Computed values

CuZnPS$_{4}$ (No. 82)
functional: the study of doping limits (r2SCAN, against HSE06's band edges)
p-type pinning level E$_{pin}$ − E$_{VBM}$: 0.23 eV
n-type pinning energy below the CBM: 1.93 eV

Bi$_{2}$Ir$_{2}$O$_{7}$ pyrochlore
functional: r²SCAN
formation energy per atom: -1.11 eV per atom

Be$_{4}$PoSe$_{3}$ (No. 31), H at an interstitial site (H$_{i}$)
functional: a hydrogen-like model (on r2SCAN+rVV10's band mass)
remark: a hydrogen-like estimate
defect acceptor level above the valence band edge: 0.06 eV
trap depth of the deepest defect level, relative to the nearest band edge: 0.06 eV

SrAg$_{2}$Sn$_{2}$Cl$_{8}$ (No. 34)
functional: r2SCAN+rVV10
bulk modulus K: 17 GPa

TmPtAs (10$\bar{1}$2) surface (No. 187)
functional: r²SCAN
γ$_{surf}$: 1.20 J/m²

Mg$_{3}$Ni$_{3}$Al$_{2}$ (01$\bar{1}$5) surface (No. 166), treated as non-magnetic
functional: r²SCAN
γ$_{surf}$: 1.59 J/m²

CsBe$_{4}$P$_{3}$ (No. 123)
functional: r²SCAN
net magnetic moment μ: 0.00 Bohr magnetons per atom

Mn$_{3}$Ge$_{2}$ (No. 166)
functional: r²SCAN
cell volume per atom: 15.1 Å³ per atom

CsScTe$_{2}$ (No. 166)
functional: r2SCAN+rVV10
bulk modulus K: 34 GPa

MnFe$_{3}$Al$_{2}$ (No. 65)
functional: r²SCAN
maximum on-site magnetic moment: 3.11 Bohr magnetons
saturation magnetisation μ_0M_s: 1.57 T
Fermi-level spin polarization magnitude: 18 %
energy advantage of parallel spin alignment over the best alternative arrangement: 19 meV per magnetic atom

Zr$_{2}$Mn$_{3}$Ge (No. 166)
functional: r²SCAN
ρ$_{calc}$: 7.04 g/cm3
decomposition energy ΔE$_{d}$ (compound minus competing phases): 98 meV/atom
atomisation energy per atom: 4.50 eV per atom
D(E$_{F}$): 0.74 per eV per atom

K$_{6}$FeW$_{2}$O$_{12}$ (No. 12)
functional: r2SCAN+U
remark: the crystal is unstable
ΔE for O$_{2}$ release: 0.04 eV per molecule

Rh$_{5}$Ge$_{3}$ (No. 166)
functional: r²SCAN
ρ$_{calc}$: 10.04 g/cm3
decomposition energy ΔE$_{d}$ (compound minus competing phases): 17 meV/atom
atomisation energy per atom: 5.34 eV per atom
D(E$_{F}$): 0.40 per eV per atom
experimental value: Rh5Ge3 (orthorhombic, Pbam): density = 10.6 g/cm³ (pycnometry)

TaMnB (No. 62)
functional: r²SCAN
maximum on-site magnetic moment: 1.90 Bohr magnetons
saturation magnetisation μ_0M_s: 0.00 T
Fermi-level spin polarization magnitude: 0.00 %
energy advantage of parallel spin alignment over the best alternative arrangement: -5 meV per magnetic atom

Mn2InN (P63/mmc), compare: mixture
functional: LDA
volume V calculated within the local density approximation (LDA): 11.42 Å³ per atom
E$_{form}$ calculated within the LDA: -0.277 eV per atom
LDA max. site moment: 0.00 Bohr magnetons

Ti$_{5}$C$_{4}$N (No. 166), H at an interstitial site (H$_{i}$)
functional: r²SCAN
H binding energy (one added atom): -1.15 eV
change in cell volume induced by one extra hydrogen atom: 2.5 Å^3
change in total magnetic moment of the cell on adding one H atom: 0.00 Bohr magnetons